DFT results

tetragonal ordered SnS0.5Se0.25Te0.25 (P4mm) (in the Pb4S2SeTe lattice) was studied in GGA-PBEsol, where its theoretical band gap Eg equals 0.28 eV.

Within N12, monoclinic HgNa2S2Se2Sn (C2) is found to have a conduction-band effective mass of 0.26 m0.

monoclinic AlGa2Te3 (C2/m) (-1.2% uniaxial strain parallel to [010]) was studied in PET-OMat-S+D3(BJ) (machine-learned potential), where its lowest zone-center optical phonon frequency (negative if imaginary) equals 37.53 1/cm.

As measured, unstrained InSe (γ (3R), R3m) has a highest zone-centre phonon of 225 cm⁻¹ (single crystal, A1 nonpolar mode, Raman scattering). B1 indium monoselenide (+1.5% (001) biaxial strain) was studied in GGA-PBEsol (remark: doubtful: the k-mesh, or the interpolation on it, may be too coarse; without LO-TO splitting), where its highest Γ-point phonon frequency equals 121 1/cm.

triclinic ordered SiSbTe0.5Se2.5 (P1) (at a pressure of 3 GPa) was studied in rVV10 (remark: without LO-TO splitting), where its highest Γ-point phonon frequency equals 512 1/cm.

Within HSEsol+SOC, tetragonal AlAu2CaS4 (I-42m) is found to have a theoretical band gap Eg of 0.00 eV.

Within r2SCAN+D4, rhombohedral In7N2P5 (R3m) is found to have a volume of 22.4 Å³/atom.

Within r²SCAN, CaLa2Hg3 (P4/mmm) is found to have a volume of 28.7 Å³/atom.

Within GGA-PBEsol, tetragonal S8Si2TaY (I-4m2) is found to have an elastic constant C13 of 59.82 GPa, an elastic constant C33 of 221.1 GPa, an elastic constant C44 of 40.62 GPa, a ν (Hill average) of 0.313, a polycrystalline longitudinal sound velocity of 5.932 km s⁻¹ and a transverse sound velocity vt of the polycrystalline aggregate of 3.095 km s⁻¹.

monoclinic ordered Sc0.6Al0.4N (C2/m) was studied in GGA-PBEsol, where its lowest zone-center optical phonon frequency (negative if imaginary) equals 163.5 1/cm, its orientationally averaged electronic relative permittivity εr,∞ equals 8.755, its isotropic average of the lattice thermal conductivity tensor at 300 K equals 13.60 W/m·K, its direction-averaged lattice contribution to the thermal conductivity at 300 K with every element isotopically pure equals 13.60 W/m·K and its mean long-wavelength refractive index equals 2.959.

Within HSE06+D3, CdI2-type vanadium diiodide is found to have a theoretical band gap Eg of 3.54 eV.

Within r²SCAN, TaSi2 (Cmcm) (on the lattice of ZrSi2) is found to have a lowest zone-center optical phonon frequency (negative if imaginary) of 39.76 1/cm.

Within MACE-MPA-0 (machine-learned potential), rhombohedral Pd2SrZn (R-3m) is found to have a Voigt–Reuss–Hill shear modulus of 24.19 GPa, an E_Hill of 62.65 GPa, an elastic constant C11 of 108.5 GPa, an elastic constant C12 of 43.33 GPa, an elastic constant C13 of 24.72 GPa and an elastic constant C33 of 71.65 GPa.

Al3GaS2Se4 (Cm) was studied in vdW-DF3-opt2 (remark: doubtful: it includes the strain energy of another functional's geometry), where its formation energy from the elements equals -0.85 eV atom⁻¹.

orthorhombic Al3As2P (Cmc21) was studied in GFN1-xTB (tight binding), where its Voigt–Reuss–Hill shear modulus equals 31.69 GPa, its E_Hill equals 82.31 GPa, its ν (Hill average) equals 0.299, its empirical Vickers hardness estimate equals 4.785 GPa, its polycrystalline longitudinal sound velocity equals 5.724 km s⁻¹ and its transverse sound velocity vt of the polycrystalline aggregate equals 3.066 km s⁻¹.

Within GGA-PBEsol, orthorhombic AlNbRu (Cmcm) (in the ZrRuAl lattice) is found to have a theoretical band gap Eg of 0.00 eV.